Simulation summary

formula & space group & case & theory & remark & result \\
\hline
amorphous In-Ga-Zn oxide (In:Ga:Zn = 1:1:4) & - & O atom (of those within 4 Å) whose 1s level changes most at an O vacancy (charge +2) & LAK on r2SCAN geometries & such values missed their lab check; a learned potential made the glass; some sites include a lasting rearrangement of the glass & ¹⁷O NMR quadrupolar coupling magnitude abs(C_Q), averaged over 16 sites 3.08 MHz; smallest absolute ¹⁷O NQCC (C_Q) of 16 oxygen sites 0.94 MHz; greatest magnitude of C_Q = e²qQ/h for ¹⁷O among 16 sites 5.48 MHz; 1σ spread in the magnitude of C_Q(¹⁷O) across 16 sites 1.54 MHz; size of the quadrupole coupling C_Q of ¹⁷O (mean over the 4 sites where it's bonded to 1 In, 1 Ga and 1 Zn) 4.70 MHz; size of the quadrupole coupling C_Q of ¹⁷O (mean over the 3 sites where it's bonded to 4 Zn) 1.24 MHz \\
isolated Ni adatom on the clean, Ti-terminated TiN(111) surface & - & - & RPBE & the same calculation in r2SCAN+rVV10 missed its lab check on barriers; the program warned about an electronic state; the slab's magnetism may be an artefact & E$_a$ for hopping along the fast-diffusion direction 0.134 eV \\
the aqueous cleavage of the Si-O bond of Si(OH)2F-OSi(OH)3 (a cluster model of SiO2) by HF with H3PO4 & - & 3 further explicit waters, etchant at 1 mol/L, its parts already together, associative path & ωB97M-V/C-PCM//B3LYP-D4 & this method missed its lab check; in ωB97M-V/SMD it lies below a neighboring minimum, so is no barrier from that side & Gibbs free energy of TS3 (Si-O bond cleavage) relative to the separated reactants at 25 °C 37.8 kJ mol⁻¹ \\
superlattice of alternating rutile TiO$_2$ and HfO$_2$ layers in the (100) orientation & - & 5 and 1 cation planes in turn, stress-free, space group P2 & r2SCAN+rVV10 & not checked against measurements; the rutile cell can't hold a distortion that may lower it & calculated VBM–CBM gap 2.36 eV \\
C & Fd-3m & As on C's site next to a vacancy of C, charge 0, spin 1/2, about C2h symmetry, nucleus: C with 4 C at 1.54 to 1.56 Å, 2.47 Å from the atom with the most spin, mean of 4 alike & r2SCAN on HSE06 geometries & in a test radical the isotropic part was over 25% off the all-electron value & ¹³C Fermi contact term a 7.16 MHz; ¹³C anisotropic hyperfine parameter b (A∥ = a + 2b) 1.86 MHz \\
amorphous gallium zinc oxide (Ga:Zn = 2:1 in atomic ratio) with interstitial oxygen & - & at a site where it rests at charge 0 as a peroxide ion, with O bonded to Ga at 1.89 Å, Ga at 2.00 Å, Zn at 2.45 Å, and O bonded to Zn at 1.97 Å, Ga at 2.07 Å & HSE & a learned potential made the glass; not checked against measurements, and a related check on crystals missed; a single hole may be bound too weakly; one site in one model & (0/-1) level's depth below the conduction band minimum 0.95 eV; (-1/-2) level's depth below the conduction band minimum 1.92 eV; acceptor ionization energy (0/-1) 2.33 eV; (-1/-2) level relative to the valence band maximum 1.36 eV \\
a-HfO$_2$ with an OH site density of 6.7 sites/nm² & - & reaction Hf(NMe2)4 → Hf(NMe2)3* + NMe2* (Hf(NMe2)4 = tetrakis(dimethylamido)hafnium), 1.19 nm² cell & rev-vdW-DF2//r2SCAN+rVV10 & r2SCAN+rVV10 missed its lab check on barriers; one patch of a glass that a learned potential made & ΔE‡ relative to the separated reactants -1.68 eV \\
zinc oxide & - & N atom occupying an O lattice site complexed with a Si atom occupying a Zn lattice site, charge +1, atom: O with 1 Si at 1.69 Å and 3 Zn at 2.09 to 2.14 Å, 1.7 Å from the defect & HSE06 ΔSCF on r2SCAN geometries & such values missed their lab check & ΔE$_B$(O 1s) relative to the perfect crystal 1.60 eV \\
interfacial N at coincident Rh(111)/TiN(001) & - & one solute atom per 1.00 nm², matched at 16:11 surface cells, rotated by 4.3°, TiN strained by 2.4% and -0.8% & RPBE & the same calculation in r2SCAN missed its lab check; an idealized interface, with no sites tried inside the TiN & change in ideal work of separation per segregant atom, Rice-Wang thermodynamic model, segregant on the TiN fracture surface (negative if embrittling) 0.10 eV \\
C14 Be$_2$Mo & - & r2SCAN structure & GGA-PBEsol & - & Sharvin conductance per unit area through the (0001) plane 0.609 ×10¹⁵ S/m²; Sharvin conductance per unit area through the (10-10) plane 0.448 ×10¹⁵ S/m²; Sharvin conductance per unit area through the (11-20) plane 0.454 ×10¹⁵ S/m²; Sharvin conductance per unit area through the (10-11) plane 0.485 ×10¹⁵ S/m² \\
cyclo[C(CH$_3$)CH$_2$CH$_2$CH$_2$CH$_2$CH$_2$]* on Mo(110) & - & - & r2SCAN+rVV10//rev-vdW-DF2 & the same calculation in rev-vdW-DF2 missed its lab check & formation energy relative to CH$_4$(g) and H$_2$(g) 4.73 eV \\
zincblende aluminum phosphide & F-43m, #216 & Si atom occupying a P lattice site, charge -1, no free-carrier scattering, 1e20 defects/cm³ & r2SCAN + T-matrix and Boltzmann transport & this method missed its lab check on dopants that give free carriers; the defect's scattering is probably a little low; the change in the bonds probably reaches beyond the atoms calculated & κ$_{lat}$ at 300 K with boundary scattering (L = 20 nm) 13.3 W m⁻¹ K⁻¹; κ$_{lat}$ at 300 K with boundary scattering (L = 100 nm) 32.1 W m⁻¹ K⁻¹; κ$_{lat}$ at 300 K with boundary scattering (L = 1000 nm) 63.6 W m⁻¹ K⁻¹ \\
a-SiO$_2$ with an OH site density of 4.1 sites/nm² & - & tetrakis(ethylmethylamido)hafnium adsorbed on a full inhibitor layer of (dimethylamino)trimethylsilane (bound by SiMe3(NMe2) + H* → SiC3H9* + C2H7N; 2.8 per nm²), 1.45 nm² cell & transition-state theory on optB88-vdW//r2SCAN+rVV10 & not checked against measurements; one patch of a glass that a learned potential made; the slab has a lower form; with estimated vibrations & log10(k$_{des}$/s⁻¹) for molecular desorption at 150 °C 9.1; log10(k$_{des}$/s⁻¹) for molecular desorption at 250 °C 11.3; log10(k$_{des}$/s⁻¹) for molecular desorption at 350 °C 12.7 \\
a-Al$_2$O$_3$ with an OH site density of 7.2 sites/nm² & - & reaction O-H* + MoO2Cl2 → O-MoO2Cl* + HCl at a full inhibitor layer of benzotriazole (bound by benzotriazole + OH* → C6H4N3* + H2O; 3.6 per nm²), less one molecule per cell,, 1.11 nm² cell, gas at 10 Pa & transition-state theory on rev-vdW-DF2//r2SCAN+rVV10 & not checked against measurements; one patch of a glass that a learned potential made; the slab has a lower form; with estimated vibrations & common logarithm of the net per-site reaction rate in s⁻¹ at 250 °C, competition from other reactions ignored 0.3; common logarithm of the net per-site reaction rate in s⁻¹ at 400 °C, competition from other reactions ignored -0.1; common logarithm of the net per-site reaction rate in s⁻¹ at 550 °C, competition from other reactions ignored -0.3 \\
zinc blende AlN with Sc on 29.2% of the cation sites & - & stress-free, one quasi-random Al34Sc14N48 cell & r2SCAN+rVV10 & - & mean q$_B$(Al) 2.48 e; mean q$_B$(Sc) 1.86 e; mean q$_B$(N) -2.30 e \\
indium gallium zinc oxide & R3m, #160 & Ti atom occupying a Ga lattice site, ordered model, charge +1, no free-carrier scattering, 1e20 defects/cm³ & PBEsol (partly with r2SCAN force constants) + T-matrix and Boltzmann transport & the same calculation in r2SCAN missed its lab check on dopants that give free carriers; the defect's scattering is probably a little low; the real, disordered material conducts heat much less well & average phonon-defect scattering rate at 0.5 THz due to force-constant changes only 0.0047 ns⁻¹; average phonon-defect scattering rate at 1 THz due to force-constant changes only 0.065 ns⁻¹; average phonon-defect scattering rate at 1.5 THz due to force-constant changes only 0.30 ns⁻¹; average phonon-defect scattering rate at 2 THz due to force-constant changes only 1.1 ns⁻¹; average phonon-defect scattering rate at 3 THz due to force-constant changes only 20 ns⁻¹; average phonon-defect scattering rate at 4 THz due to force-constant changes only 25 ns⁻¹ \\